At the HLE17 level, Cs2ZnI3Cl [Immm] shows an electron effective mass of 0.60 m_e.
According to r2SCAN+SOC, ordered Cd0.25Zn0.75Se0.25Te0.5S0.25 [Pm] has an electron effective mass of 0.13 m_e.
At the DFT-r2SCAN level, Mg3Cd2HgSe6 [P3m1] shows an electron effective mass of 0.14 m_e.
At the DFT-PBEsol level, FrMnCl3 [P63/mmc] (remark: not the ground state) shows an electron effective mass of 1.59 m_e.
At the TASK level, Zn2PBr [P-4m2] shows an electron effective mass of 0.35 m_e.
At the OFR2 level, NaLuTe2 [R-3m] shows an electron effective mass of 0.43 m_e.
At the DFT-r2SCAN level, Au2ZnSiS4 [I-4] shows an electron effective mass of 0.16 m_e.
According to DFT-PBEsol, Ba3SrCd2Sb4 [Cm] has an electron effective mass of 0.28 m_e.
According to DFT-PBEsol, Ca6HfS8 [Fm-3m] has an electron effective mass of 0.52 m_e.
According to DFT-HSE06, RbLiGeF6 [P312] has an electron effective mass of 0.63 m_e.
According to DFT-PBEsol, PRhF6 [R-3] has an electron effective mass of 5.05 m_e.
According to N12, KRb2Cu3As2 [R-3m] (remark: doubtful) has an electron effective mass of 0.46 m_e.
At the DFT-r2SCAN level, NaMg4Sb3 [R-3m] shows an electron effective mass of 0.29 m_e.
At the TASK level, CsKLuInCl6 [R3] (remark: doubtful) shows an electron effective mass of 1.18 m_e.
At the DFT (LDA) level, BaPbTe2 [R3m] shows an electron effective mass of 0.21 m_e.
According to DFT-PBEsol, ordered SnGe1.5Si0.5N4 [R3m] has an electron effective mass of 0.26 m_e.